{"compound": "diamond-cubic Ge", "space_group": "Fd-3m", "system": "Ga on Ge's site next to interstitial H, at the measured lattice, charge 0", "method": "r2SCAN meta-GGA", "remark": "such values missed their lab check; one k-point can split like atoms by about 0.3 eV", "ΔEB(Ge 2p) w.r.t. perfect bulk (initial-state approx., 1 atom, 2.4 Å from defect center) [eV]": 0.14, "ΔEB(Ge 2p) w.r.t. perfect bulk (initial-state approx., 1 atom, 2.6 Å from defect center) [eV]": -0.30, "Ge 2p binding-energy shift from the defect-free crystal in the initial-state approximation (average of 2 atoms 2.7 Å from the defect center) [eV]": -0.31, "Ge 2p binding-energy shift from the defect-free crystal in the initial-state approximation (average of 3 atoms 3.8 Å from the defect center) [eV]": 0.05, "Ge 2p binding-energy shift from the defect-free crystal in the initial-state approximation (average of 4 atoms 4.0 Å from the defect center) [eV]": -0.01, "ΔEB(Ge 2p) w.r.t. perfect bulk (initial-state approx., 1 atom, 4.3 Å from defect center) [eV]": -0.07}
{"compound": "rutile GeO2", "space_group": "P42/mnm", "system": "vacancy of Ge next to interstitial H, charge -3", "method": "r2SCAN meta-GGA", "remark": "such values missed their lab check", "ΔEB(Ge 2p) w.r.t. perfect bulk (initial-state approx., 1 atom, 2.6 Å from defect center) [eV]": -1.09, "Ge 2p binding energy shift from the defect-free crystal in the initial-state approximation, for one atom 3.0 Å from the defect centre (lower value of 2 site types at this distance) [eV]": -1.53, "initial-state chemical shift of the germanium 2p binding energy, referenced to the perfect lattice, for the atom with the higher value of 2 distinct kinds lying 3.0 Å from the centre of the defect [eV]": -0.69, "O 1s binding-energy shift from the defect-free crystal in the initial-state approximation (average of 2 atoms 3.0 Å from the defect center) [eV]": -0.80, "ΔEB(Ge 2p) w.r.t. perfect bulk (initial-state approx., 1 atom, 3.2 Å from defect center) [eV]": -1.08, "O 1s binding-energy shift from the defect-free crystal in the initial-state approximation (average of 2 atoms 3.2 Å from the defect center) [eV]": -0.86}